Calculated properties

crystal & space group & functional & atomic volume [Å^3/atom] \\
\hline
tetragonal Pt$_{2}$Ca$_{3}$ & P4/mbm & DFT (r2SCAN) & 24.4 \\
1T-chromium diselenide & - & DFT (r2SCAN) & 20.9 \\